Calculated properties

Sc₂BiO₄Br, (101)-oriented slab, ~7 Å thick, indexed on the ordered crystal's axes / HSEsol / ionization potential: 6.09 eV
trigonal Ge₂SbBiSe₅ [P3m1, trigonal], two-dimensional crystal, 1-layer / GGA-PBEsol (remark: doubtful) / ionization potential: 5.38 eV
Mg2BrCl3, sheet / r2SCAN meta-GGA / ionization potential: 6.99 eV
rhombohedral SnZnSeTe [R3m, rhombohedral], (11-20) facet, 4.1 Å thick / GGA-PBEsol / ionization potential: 5.02 eV
rhombohedral zinc silicon nitride (ZnSiN₂) [R3m, rhombohedral], (11-20) facet, 4.5 Å thick / DFT-LDA / ionization potential: 5.81 eV
rhombohedral GeBiSbTe₄ [R3m, rhombohedral], two-dimensional crystal, 1-layer / HSE06 hybrid DFT (remark: doubtful) / ionization potential: 4.82 eV
tetragonal PWO, (001) facet, 9.0 Å thick / PBE0@PBE / ionization potential: 8.14 eV
orthorhombic TiGeO₄ [Cmmm, orthorhombic], (010) facet, 13.0 Å thick / HSEsol / ionization potential: 8.94 eV
monoclinic digallium triselenide, (010) facet, 17.5 Å thick / HSE06@PBE / ionization potential: 5.90 eV
monoclinic Ge₂Bi₃SbTe₈ [Pm, monoclinic], two-dimensional crystal, 2L / DFT-LDA / ionization potential: 5.04 eV
hexagonal silicon carbide (SiC) [P-6m2, hexagonal], two-dimensional crystal, 2L / DFT-LDA (remark: doubtful) / ionization potential: 5.51 eV; vs measured: SiC (cubic, F-43m): ionisation energy 7 eV (photoemission threshold)
MgZnO2 [R3m], (11-20) surface, 6.5 Å film / GGA-PBE / ionization potential: 5.60 eV